{"compound": "Rb3K7Cd3O8", "space_group": "Cm, no. 8", "method": "DFT-PBEsol", "formation energy [eV/atom]": -1.09}
{"compound": "AuScO2", "space_group": "R-3m, no. 166", "method": "a learned potential, Reuss's bound at 300 K, on a structure that the potential relaxed and DFT didn't", "Reuss bulk modulus at 300 K by a learned potential [GPa]": 140.5}
{"compound": "K2SrSn4", "space_group": "Cmcm, no. 63", "method": "DFT-r2SCAN", "computed least direct gap [eV]": 0.77}
{"compound": "Hg3ICl", "space_group": "I4mm", "method": "rev-vdW-DF2", "formation energy [eV/atom]": -0.26}
{"compound": "(POCl3)(Cl2)", "space_group": "Pc, no. 7", "system": "gap: HSE06, wavelength: 589, thickness: 500", "method": "r2SCAN+D4 with independent particles and HSE06's gap", "electronic permittivity by independent particles": 2.73}
{"compound": "Co2NiGa", "space_group": "I4/mmm", "method": "DFT-r2SCAN", "formation energy [eV/atom]": -0.11}
{"compound": "CrNbF6", "space_group": "P-1, no. 2", "method": "r2SCAN+U", "shear modulus [GPa]": 15.1, "Young's modulus [GPa]": 34.1}
{"compound": "AlTiTaO6", "space_group": "Cm, no. 8", "method": "DFT-r2SCAN", "computed band gap [eV]": 2.94}